DFT results

fluorinated α-Al2O3(0001), with 15.3 F per nm², ligand transfer F* + SiCl2(CH3)2 → Cl* + SiFCl(CH3)2, which hands Cl to a top Al atom (originally bonded to 3 O and 3 F), 1.37 nm² cell by r²SCAN+rVV10 (remark: this method missed its lab check on barriers; a surface atom is also pulled from its site; the product has a lower form) -> overall barrier height with desorption, max(E<sub>j</sub> − E<sub>i</sub>) for state j after state i 3.14 eV
amorphous InGaZnO<sub>4</sub> (a-InGaZnO<sub>4</sub>), Zn atom (bonded to 4 O at 1.93 to 2.13 Å), sample 4, generated by quenching, no defect introduced by HSE06 on r²SCAN geometries (remark: such values missed their lab check; a learned potential made the glass) -> ⁶⁷Zn C_Q 23.9 MHz
4H-carborundum, carbon self-interstitial (C<sub>i</sub>), 4H polytype, charge 0, spin 1, about Cs symmetry, nucleus: Si with 4 C at 1.78 to 1.88 Å, 2.56 Å from the atom with the most spin by PBEsol on HSE06 geometries (remark: the isotropic part lacks core polarization) -> Fermi-contact hyperfine coupling a for silicon-29 -51.2 MHz, anisotropic ²⁹Si hyperfine constant b (A∥ = a + 2b) -3.38 MHz
CH3CHCH3 adsorbed on W(110) by r²SCAN+rVV10//rev-vdW-DF2 (remark: the same calculation in rev-vdW-DF2 missed its lab check) -> reaction energy of formation from gaseous CH<sub>4</sub> and gaseous H<sub>2</sub> 1.29 eV
amorphous In-Ga-Zn oxide (In:Ga:Zn = 2:2:1), In atom (neighbours O at 2.06, 2.07, 2.14, 2.15, 2.37 and 2.45 Å; nearest metal Ga at 2.97 Å), defect-free, quenched sample 6 by LAK ΔSCF on r²SCAN geometries (remark: not checked against measurements; a learned potential made the glass) -> XPS chemical shift ΔE<sub>b</sub> of the In 3d level relative to its mean in the defect-free film -0.07 eV
Cu_i in amorphous In<sub>2</sub>O<sub>3</sub>, net charge +1, Fermi energy at midgap, cell average over ground-state sites by r²SCAN+rVV10 on r²SCAN geometries (remark: not checked against measurements; a learned potential made the glass; charge or spin leaves the guest in some cells) -> dissolution energy relative to bulk Cu -1.01 eV, solution energy relative to a free Cu atom -5.14 eV
β-Si3N4 in P63/m, P on Si's site next to interstitial H, charge -1, spin 1/2, about C1 symmetry, nucleus: H with 1 N at 1.02 Å, part of the defect, 2.65 Å from the atom with the most spin by hybrid DFT (HSE06) (remark: this charge is never the stable one) -> ¹H HFC A<sub>xx</sub> (principal value of smallest magnitude) -1.72 MHz, ¹H principal hyperfine coupling constant (intermediate in magnitude) -2.77 MHz, largest-magnitude eigenvalue of A(¹H) 4.36 MHz
SiCH₃* + H* → CH₄* + Si* on an Ni/Si-terminated NiSi(111) slab by rev-vdW-DF2 (remark: this method missed its lab check) -> E<sub>a</sub> relative to separately adsorbed reactants 2.20 eV
solid Mo(C12H21N2)2(NtBu)O (C12H21N2 has SMILES Cc1c(C(C)(C)C)n[n-]c1C(C)(C)C), P-1 molecular crystal with 4 formula units in the primitive unit cell by rev-vdW-DF2 -> mean bond length ⟨d(Mo–O)⟩ 1.721 Å, mean bond length ⟨d(Mo–N)⟩ 2.077 Å, closest approach of carbon and hydrogen atoms in different molecules 2.71 Å, closest approach of oxygen and hydrogen atoms in different molecules 2.44 Å, shortest nonbonded C...C distance between molecules 3.31 Å
clean Si(001)-(2×1), reaction C2H4(g) → C2H4* (addition to dangling bonds; one C atom bonds to each site) at the two atoms of one dimer (bare Ge and bare Ge), 2.36 nm² surface cell by HSE06-D3(BJ)//r²SCAN+rVV10 (remark: not checked against measurements) -> adsorption energy before reaction (negative if bound) -0.84 eV, E(product) − E(separated reactants) -1.47 eV
gas-phase reaction TeMeCl → TeCl + Me by PBE0-D3(BJ) -> length of the Te-C bond to the dissociating ligand before dissociation 2.126 Å, Wiberg-Mayer bond order to the leaving group (total) 1.00, relaxed bond force constant k<sub>relaxed</sub> for the bond that dissociates 222 N/m, q<sub>Bader</sub>(LG), reactant (LG = leaving group) -0.17 e, vertical bond dissociation energy, electronic energy only 282 kJ/mol
CoSi(100) slab with one B atom substituted at the Si site 3.0 Å below its Co/Si-terminated surface by rev-vdW-DF2 -> vertical offset of B above the highest atoms of the clean substrate -3.01 Å, Δr(B) relative to the lattice site 0.07 Å, B–Co nearest-neighbour distance 2.13 Å, Bader effective charge of B -0.14 e, Δr<sub>max</sub> (host atoms) 0.17 Å